Calculated properties

ZrGeTe₄ (Cmc2₁), two-dimensional (2D) nanosheet, 1 ML
functional: PBE+D3(BJ)
mean distance to the nearest neighbour: 2.741 Å
height between the outermost atoms: 7.409 Å
lattice constant a: 3.980 Å
lattice constant b: 10.91 Å

yttrium chloride (C2/m), two-dimensional (2D) nanosheet, 2L
functional: PBE+D3(BJ)
mean distance to the nearest neighbour: 2.638 Å
height between the outermost atoms: 8.980 Å
mean spacing of the layers: 5.997 Å

(101̄1)-oriented Pt₂Cu₃ surface (R3̄m), film 4.6 angstroms in thickness
functional: DFT (PBEsol)
mean distance to the nearest neighbour: 2.450 Å
distance between the film's outermost nuclei: 3.605 Å
shortest distance between two atoms: 2.413 Å

(112̄0)-oriented AlB₂P₂As surface (P3m1), film 8.7 angstroms in thickness
functional: DFT (PBE)
mean distance to the nearest neighbour: 2.035 Å
distance between the film's outermost nuclei: 8.065 Å
shortest distance between two atoms: 1.930 Å

(100)-oriented ordered W₀.₅Mo₀.₅InAs surface (C2/m), film 9.3 angstroms in thickness
functional: DFT (PBEsol)
mean distance to the nearest neighbour: 2.660 Å
distance between the film's outermost nuclei: 10.34 Å
shortest distance between two atoms: 2.581 Å

TaRu2Al (P4/mmm), (110) surface, 8.8 Å film
functional: DFT (PBE)
mean distance to the nearest neighbour: 2.613 Å
distance between the film's outermost nuclei: 6.772 Å
shortest distance between two atoms: 2.561 Å

(001)-oriented HfVO₄ surface (P2₁/c), film 5.1 angstroms in thickness
functional: DFT (PBEsol)
mean distance to the nearest neighbour: 1.820 Å
distance between the film's outermost nuclei: 4.057 Å
shortest distance between two atoms: 1.731 Å

(110)-oriented chalcopyrite CuTlSe₂ surface, film 4.1 angstroms in thickness
functional: DFT (PBEsol)
mean distance to the nearest neighbour: 2.393 Å
distance between the film's outermost nuclei: 2.445 Å
shortest distance between two atoms: 2.315 Å

ordered HfNCl₀.₅Br₀.₅ (R3m), two-dimensional (2D) nanosheet, 1 ML
functional: PBE+D3(BJ)
mean distance to the nearest neighbour: 2.345 Å
height between the outermost atoms: 6.383 Å
lattice constant a: 3.582 Å

AgBiOCl₂ (Cmcm), two-dimensional (2D) nanosheet, 2L
functional: r²SCAN+D3(BJ)
mean distance to the nearest neighbour: 2.426 Å
height between the outermost atoms: 11.20 Å
mean spacing of the layers: 6.537 Å

InSn, (010) film, about 10 Å thick ({110} on the underlying cubic axes), with Al for the outermost In
functional: DFT (PBEsol)
mean distance to the nearest neighbour: 2.938 Å
height between the outermost atoms: 7.762 Å
distance from a replaced site to the nearest atom of the rest of the film: 2.809 Å

(010)-oriented Fe₆Co₅Ni surface (Cmmm), film 5.9 angstroms in thickness
functional: r2SCAN meta-GGA
mean distance to the nearest neighbour: 2.415 Å
distance between the film's outermost nuclei: 4.071 Å
shortest distance between two atoms: 2.377 Å